DFT results

- Sr4FePtO8 (Cmmm): r2SCAN meta-GGA density ρ 6.38 g/cm3, E_compound − E_competing phases 10 meV/atom, atomisation energy per atom 5.19 eV atom⁻¹
- BeCdSi2P4 (I-4): r2SCAN+rVV10 density ρ 3.34 g/cm3, E_compound − E_competing phases 46 meV/atom, atomisation energy per atom 3.95 eV atom⁻¹
- cubic cesium calcium bromide: r2SCAN+rVV10 density ρ 3.79 g/cm3, E_compound − E_competing phases -14 meV/atom, atomisation energy per atom 3.74 eV atom⁻¹; vs lab value: CsCaBr3 (Pm-3m): density 3.72 g/cm³ (Eu2+-doped)
- terbium tantalate (P2/c): HSE06 hybrid DFT density ρ 9.04 g/cm3, E_compound − E_competing phases -64 meV/atom
- BiCuP2S6 (R-3): r2SCAN+rVV10 density ρ 3.94 g/cm3, E_compound − E_competing phases 17 meV/atom, atomisation energy per atom 3.58 eV atom⁻¹
- ScCo (Pm-3m): r2SCAN meta-GGA density ρ 5.58 g/cm3, E_compound − E_competing phases -78 meV/atom, atomisation energy per atom 4.67 eV atom⁻¹, density of states at the Fermi energy 0.29 per eV per atom
- Al2Ge2O7 (C2/c): r2SCAN meta-GGA density ρ 4.10 g/cm3, E_compound − E_competing phases 28 meV/atom, atomisation energy per atom 5.64 eV atom⁻¹
- ordered Zr0.5Ti0.5Te2 (P2/m): rev-vdW-DF2 density ρ 6.38 g/cm3, E_compound − E_competing phases 12 meV/atom, density of states at the Fermi energy 0.42 per eV per atom